First-principles data

Crystal	System	Theory	Remark	Mean energy of the minority-spin Ti d level in the conduction band (above the valence band edge) [eV]	Bottom of the minority-spin Ti d level in the conduction band (above the valence band edge) [eV]	Top of the minority-spin Ti d level in the conduction band (above the valence band edge) [eV]	Occupied fraction of the Ti d-derived minority-spin level inside the conduction band [%]	Share on Ti of the minority-spin Ti d level in the conduction band [%]
InGaZnO4 (R3m) with Ti on 11.1% of the Zn sites (1.4×10²¹ cm⁻³)	crystal with Ga and Zn in separate layers, periodic array of neutral dopants, at the undoped r2SCAN lattice, no spin-orbit coupling	r²SCAN	not checked against measurements; dopant states pin the Fermi level, so the carrier count is an estimate	4.55	4.39	4.78	0.0	72
ZnO (P63mc) with Ti on 6.25% of the Zn sites (2.6×10²¹ cm⁻³)	periodic array of neutral dopants, at the undoped r2SCAN lattice, no spin-orbit coupling	r²SCAN	not checked against measurements	4.70	4.29	5.25	0.0	70